We ran transition-state theory on HSE06-D3(BJ)//r²SCAN+rVV10 on the reaction O-H* + Hf(MeCp)2Me(OMe) → O-Hf(MeCp)2(OMe)* + CH4 (Hf(MeCp)2Me(OMe) = methoxo(methyl)bis(methylcyclopentadienyl)hafnium) at a full inhibitor layer of trimethoxy(propyl)silane (bound by Si(nPr)(OMe)3 + H* → SiC5H13O2* + CH4O; 2.5 per nm²) on amorphous HfO₂ with 6.7 OH per 100 Å² of surface (1.19 nm² supercell, gas pressure 10 Pa) (remark: not checked against measurements; from a constrained structure, not a true saddle; one patch of a glass that a learned potential made; the final products' energy is unknown; with estimated vibrations) and found that its log₁₀ of the net reaction rate per surface site (s⁻¹) at 150 °C, side reactions ignored is -52.4, its log₁₀ of the net reaction rate per surface site (s⁻¹) at 250 °C, side reactions ignored is -43.3 and its log₁₀ of the net reaction rate per surface site (s⁻¹) at 350 °C, side reactions ignored is -37.2.
When the reaction Ru(chd)(CO)2* + H2 → Ru(chd)(CO)(H2)* + CO (with the co-reactant's H-H bond parted) on amorphous SiO2 with 4.1 OH per nm², carrying the product of Ru(chd)(CO)3 → Ru(chd)(CO)2* + CO (1.45 nm² supercell, gas pressure 10 Pa) is calculated with transition-state theory on optB88-vdW//r²SCAN+rVV10 (remark: not checked against measurements; a higher saddle may lie on the way; one patch of a glass that a learned potential made; the precursor's own reaction is doubtful; the slab has a lower form), the log₁₀ of the net reaction rate per surface site (s⁻¹) at 150 °C, side reactions ignored is -13.4, the log₁₀ of the net reaction rate per surface site (s⁻¹) at 250 °C, side reactions ignored is -10.2, the log₁₀ of the net reaction rate per surface site (s⁻¹) at 350 °C, side reactions ignored is -8.1 and the log₁₀ of the net reaction rate per surface site (s⁻¹) at 450 °C, side reactions ignored is -6.5.
We ran transition-state theory on rev-vdW-DF2//r²SCAN+rVV10 on the reaction HfCp(NMe2)3 → C11H22HfN3* + H* (by C-H scission; HfCp(NMe2)3 = (cyclopentadienyl)tris(dimethylamido)hafnium) at a full inhibitor layer of hexafluoroacetylacetone (enol) (bound by Hhfac → C5HO2F6* + ½ H2; 2.5 per nm²) on clean (0001) facet of Ru (1.57 nm² supercell, gas pressure 10 Pa) (remark: not checked against measurements; a product has no bond to the surface, and might desorb; an unconfirmed saddle; assumes that the H is carried off; the inhibitors move aside, over an unknown barrier; with estimated vibrations) and found that its log₁₀ of the net reaction rate per surface site (s⁻¹) at 150 °C, side reactions ignored is -6.4, its log₁₀ of the net reaction rate per surface site (s⁻¹) at 250 °C, side reactions ignored is -6.5 and its log₁₀ of the net reaction rate per surface site (s⁻¹) at 350 °C, side reactions ignored is -6.6.
We ran transition-state theory on optB88-vdW//r²SCAN+rVV10 on the reaction Mo(CO)6 → Mo(CO)5* + CO at a full inhibitor layer of bis(dimethylamino)dimethylsilane (bound by SiMe2(NMe2)2 + H* → SiC4H12N* + C2H7N; 1.8 per nm²), less one molecule per cell, on amorphous Al₂O₃ with 7.2 OH per 100 Å² of surface (1.11 nm² supercell, gas pressure 10 Pa) (remark: not checked against measurements; an unconfirmed saddle; one patch of a glass that a learned potential made; the slab has a lower form; with estimated vibrations) and found that its log₁₀ of the net reaction rate per surface site (s⁻¹) at 150 °C, side reactions ignored is -3.3, its log₁₀ of the net reaction rate per surface site (s⁻¹) at 250 °C, side reactions ignored is -2.8 and its log₁₀ of the net reaction rate per surface site (s⁻¹) at 350 °C, side reactions ignored is -2.4.
We ran transition-state theory on r²SCAN+rVV10 on the reaction IiPr → C9H15N2* + H* (by C-H scission, with the H going to the surface's N; IiPr = 1,3-diisopropylimidazol-2-ylidene) on pristine (100) surface of TiN (1.16 nm² supercell, gas pressure 10 Pa) (remark: this method missed its lab check on sticking probabilities; crowded by its periodic images; the product can fall back, so it assumes a further step that takes 1 s; with estimated vibrations) and found that its log₁₀ of the net reaction rate per surface site (s⁻¹) at 150 °C, side reactions ignored is -9.6, its log₁₀ of the net reaction rate per surface site (s⁻¹) at 250 °C, side reactions ignored is -8.0, its log₁₀ of the net reaction rate per surface site (s⁻¹) at 350 °C, side reactions ignored is -7.1 and its log₁₀ of the net reaction rate per surface site (s⁻¹) at 450 °C, side reactions ignored is -7.8.
We ran transition-state theory on rev-vdW-DF2//r²SCAN+rVV10 on the reaction Hf(NEtMe)4 → C12H31HfN4* + H* (by C-H scission; Hf(NEtMe)4 = tetrakis(ethylmethylamido)hafnium) on clean (110) facet of W (1.13 nm² supercell, gas pressure 10 Pa) (remark: this method missed its lab check on sticking probabilities; crowded by its periodic images) and found that its log₁₀ of the net reaction rate per surface site (s⁻¹) at 150 °C, side reactions ignored is 4.1, its log₁₀ of the net reaction rate per surface site (s⁻¹) at 250 °C, side reactions ignored is 4.1, its log₁₀ of the net reaction rate per surface site (s⁻¹) at 350 °C, side reactions ignored is 4.0 and its log₁₀ of the net reaction rate per surface site (s⁻¹) at 450 °C, side reactions ignored is 4.0.
When the reaction Hf(NMe2)4 → Hf(NMe2)3* + NMe2* (Hf(NMe2)4 = tetrakis(dimethylamido)hafnium) at a full inhibitor layer of ethanol (bound by EtOH + OH* → C2H5O* + H2O; 5.6 per nm²) on native copper oxide modeled as Cu₂O(100) with 5.6 bridging OH nm⁻² (1.43 nm² supercell, gas pressure 10 Pa) is calculated with transition-state theory on optB88-vdW//r²SCAN+rVV10 (remark: not checked against measurements; a surface atom is drawn up, over an unknown barrier; from a constrained structure, not a true saddle; the final products' energy is unknown; with estimated vibrations), the log₁₀ of the net reaction rate per surface site (s⁻¹) at 150 °C, side reactions ignored is -48.8, the log₁₀ of the net reaction rate per surface site (s⁻¹) at 250 °C, side reactions ignored is -40.5 and the log₁₀ of the net reaction rate per surface site (s⁻¹) at 350 °C, side reactions ignored is -34.8.
When the reaction [C4H4N]* + MoCl5 → Cl* + [C4H4N]MoCl4* at a full inhibitor layer of pyrrole (bound by pyrrole → C4H4N* + ½ H2; 4.6 per nm²) on clean (110) facet of Mo (1.54 nm² supercell, gas pressure 10 Pa) is calculated with transition-state theory on r²SCAN+rVV10 (remark: not checked against measurements; an unconfirmed saddle; each molecule is taken to wait as the bound ion; the adsorbed precursor is ionized, so this holds only at about one per cell; the product can fall back, so it assumes a further step that takes 1 s; with estimated vibrations), the log₁₀ of the net reaction rate per surface site (s⁻¹) at 250 °C, side reactions ignored is -6.5, the log₁₀ of the net reaction rate per surface site (s⁻¹) at 400 °C, side reactions ignored is -5.3 and the log₁₀ of the net reaction rate per surface site (s⁻¹) at 550 °C, side reactions ignored is -4.7.
We ran transition-state theory on r²SCAN+rVV10 on the reaction HfCpCl3 → Hf(C5H5)Cl2* + Cl* (HfCpCl3 = trichloro(cyclopentadienyl)hafnium) at a full inhibitor layer of acetylacetone (enol) (bound by Hacac → C5H7O2* + ½ H2; 2.7 per nm²) on clean (111) facet of Cu (1.48 nm² supercell, gas pressure 10 Pa) (remark: not checked against measurements; a higher saddle may lie on the way; the inhibitors move aside, over an unknown barrier; the product can fall back, so it assumes a further step that takes 1 s; with estimated vibrations) and found that its log₁₀ of the net reaction rate per surface site (s⁻¹) at 150 °C, side reactions ignored is -8.5, its log₁₀ of the net reaction rate per surface site (s⁻¹) at 250 °C, side reactions ignored is -9.5 and its log₁₀ of the net reaction rate per surface site (s⁻¹) at 350 °C, side reactions ignored is -10.2.
When the reaction N-H* + SiMe3(OMe) → N-SiMe3* + MeOH (SiMe3(OMe) = methoxytrimethylsilane) on amorphous Si₃N₄, surface groups: 4.3 NH₂/nm² + 4.3 NH/nm² (1.16 nm² supercell, gas pressure 10 Pa) is calculated with transition-state theory on r²SCAN+rVV10 (remark: this method missed its lab check on sticking probabilities; a higher saddle may lie on the way; its edge-sharing tetrahedra may be unusually reactive; one patch of a glass that a learned potential made; the slab has a lower form), the log₁₀ of the net reaction rate per surface site (s⁻¹) at 150 °C, side reactions ignored is -11.7, the log₁₀ of the net reaction rate per surface site (s⁻¹) at 250 °C, side reactions ignored is -10.1, the log₁₀ of the net reaction rate per surface site (s⁻¹) at 350 °C, side reactions ignored is -8.9 and the log₁₀ of the net reaction rate per surface site (s⁻¹) at 450 °C, side reactions ignored is -8.1.
When the reaction C6H11O* + H2 → C6H12O + H* at a full inhibitor layer of 3-hexyne (bound by hexyne + H* → C6H11*; 2.7 per nm²) on amorphous TiO2 with 4.1 OH per nm² (1.46 nm² cell, gas at 10 Pa) is calculated with transition-state theory on rev-vdW-DF2//r²SCAN+rVV10 (remark: r2SCAN+rVV10 missed its lab check on layers' densities and losses; one patch of a glass that a learned potential made; the loss may only thin the layer), the log₁₀ of the net reaction rate per surface site (s⁻¹) at 150 °C, side reactions ignored is -17.5, the log₁₀ of the net reaction rate per surface site (s⁻¹) at 250 °C, side reactions ignored is -13.0, the log₁₀ of the net reaction rate per surface site (s⁻¹) at 350 °C, side reactions ignored is -10.3 and the log₁₀ of the net reaction rate per surface site (s⁻¹) at 450 °C, side reactions ignored is -8.5.
We ran transition-state theory on optB88-vdW//r²SCAN+rVV10 on the reaction Ru(tmm)(CO)3 → Ru(tmm)(CO)2* + CO (Ru(tmm)(CO)3 = tricarbonyl(trimethylenemethane)ruthenium) at a full inhibitor layer of (dimethylamino)trimethylsilane (bound by SiMe3(NMe2) + H* → SiC3H9* + C2H7N; 3.9 per nm²) on amorphous Ta2O5 with 4.7 OH per nm² (1.27 nm² cell, gas at 10 Pa) (remark: not checked against measurements; from a constrained structure, not a true saddle; one patch of a glass that a learned potential made; the final products' energy is unknown; the slab has a lower form; with estimated vibrations) and found that its log₁₀ of the net reaction rate per surface site (s⁻¹) at 150 °C, side reactions ignored is -66.4, its log₁₀ of the net reaction rate per surface site (s⁻¹) at 250 °C, side reactions ignored is -53.9 and its log₁₀ of the net reaction rate per surface site (s⁻¹) at 350 °C, side reactions ignored is -45.4.
When the reaction O-H* + MoO2Br2 → O-MoO2Br* + HBr on a-WO₃ surface (4.1 OH nm⁻²) representing the native oxide of tungsten (1.46 nm² supercell, gas pressure 10 Pa) is calculated with transition-state theory on optB88-vdW//r²SCAN+rVV10 (remark: r2SCAN+rVV10 missed its lab check on sticking probabilities; one patch of a glass that a learned potential made), the log₁₀ of the net reaction rate per surface site (s⁻¹) at 150 °C, side reactions ignored is 0.7, the log₁₀ of the net reaction rate per surface site (s⁻¹) at 250 °C, side reactions ignored is 0.3, the log₁₀ of the net reaction rate per surface site (s⁻¹) at 350 °C, side reactions ignored is 0.1 and the log₁₀ of the net reaction rate per surface site (s⁻¹) at 450 °C, side reactions ignored is -0.1.
When the reaction O-H* + Ru(tmm)(CO)3 → O-Ru(CO)3(tmm·H)* (Ru(tmm)(CO)3 = tricarbonyl(trimethylenemethane)ruthenium) at a full inhibitor layer of bis(dimethylamino)dimethylsilane (bound by SiMe2(NMe2)2 + H* → SiC4H12N* + C2H7N; 1.9 per nm²), less one molecule per cell, on OH-terminated disordered RuO₂ layer on Ru(0001) at 3.8 OH/nm², modelling native ruthenium oxide (1.57 nm² supercell, gas pressure 10 Pa) is calculated with transition-state theory on r²SCAN+rVV10 (remark: not checked against measurements; from a constrained structure, not a true saddle; one patch of a glass that a learned potential made; other bonds change too; the product can fall back, so it assumes a further step that takes 1 s; the true top may be higher; with estimated vibrations), the log₁₀ of the net reaction rate per surface site (s⁻¹) at 150 °C, side reactions ignored is -2.1, the log₁₀ of the net reaction rate per surface site (s⁻¹) at 250 °C, side reactions ignored is -4.0 and the log₁₀ of the net reaction rate per surface site (s⁻¹) at 350 °C, side reactions ignored is -5.6.
We ran transition-state theory on HSE06-D3(BJ)//r²SCAN+rVV10 on the reaction TiBr4 → TiBr3* + Br* (opening one of the surface's Si-Si bonds) on Si(100)-2×1:H, with a single H on every dimer atom (1.18 nm² supercell, gas pressure 10 Pa) (remark: r2SCAN+rVV10 missed its lab check on sticking probabilities; the product can fall back, so it assumes a further step that takes 1 s; with estimated vibrations) and found that its log₁₀ of the net reaction rate per surface site (s⁻¹) at 150 °C, side reactions ignored is -14.3, its log₁₀ of the net reaction rate per surface site (s⁻¹) at 250 °C, side reactions ignored is -14.2, its log₁₀ of the net reaction rate per surface site (s⁻¹) at 350 °C, side reactions ignored is -14.1 and its log₁₀ of the net reaction rate per surface site (s⁻¹) at 450 °C, side reactions ignored is -14.1.
We ran transition-state theory on optB88-vdW//r²SCAN+rVV10 on the reaction C5H13O2Si* → C3H7* + C2H6O2Si* at a full inhibitor layer of trimethoxy(propyl)silane (bound by Si(nPr)(OMe)3 → SiC5H13O2* + CH3O*; 1.3 per nm²) on clean C54-TiSi₂(001) surface (lateral cell area: 1.57 nm²) (remark: r2SCAN+rVV10 missed its lab check on layers' densities and losses; other bonds change too; the product can fall back, so it assumes a further step that takes 1 s; the products may lie far above their lowest places; the slab has a lower form) and found that its log₁₀ of the net reaction rate per surface site (s⁻¹) at 150 °C, side reactions ignored is -10.3, its log₁₀ of the net reaction rate per surface site (s⁻¹) at 250 °C, side reactions ignored is -8.3, its log₁₀ of the net reaction rate per surface site (s⁻¹) at 350 °C, side reactions ignored is -7.0 and its log₁₀ of the net reaction rate per surface site (s⁻¹) at 450 °C, side reactions ignored is -6.0.